formula & symmetry & method & magnetic moment [μB/atom] \\
\hline
Ca2MnNi6 & Imm2 & r2SCAN & 0.75 \\
hexagonal ScTaB$_{4}$ & P6/mmm & r2SCAN & 0.00 \\
orthorhombic Mg$_{5}$Ag & Pmmn & r2SCAN & 0.00 \\
RaV2F6 & P63/mmc & r2SCAN+U & 0.00 \\
orthorhombic La$_{3}$Ni$_{4}$Ge$_{4}$ & Immm & r2SCAN & 0.00 \\
orthorhombic magnesium metavanadate & C222 & r2SCAN+U & 0.00 \\
tetragonal Eu$_{4}$MnS$_{5}$ & I4/m & PBE & 2.30 \\
cubic CoPt$_{2}$S$_{4}$ & Fd$\bar{3}$m & r2SCAN & 0.00 \\
monoclinic Ca$_{2}$Mg(BO$_{3}$)$_{2}$ & C2/m & r2SCAN+rVV10 & 0.00 \\
monoclinic RbBi$_{2}$AuO$_{4}$ & C2 & HSE06 & 0.00 \\
cubic antimony arsenide & P2$_{1}$3 & r2SCAN+rVV10 & 0.00 \\
monoclinic LuAl(BO$_{3}$)$_{2}$ & C2 & r2SCAN & 0.00 \\
monoclinic RbScTiO$_{4}$ & P2$_{1}$/m & r2SCAN+rVV10 & 0.00 \\
SrLaScO4 & Aem2 & PBE & 0.00 \\
orthorhombic CaBiF$_{7}$ & P2$_{1}$2$_{1}$2 & r2SCAN & 0.00 \\
tetragonal CaOsBH & P4/nmm & r2SCAN & 0.00 \\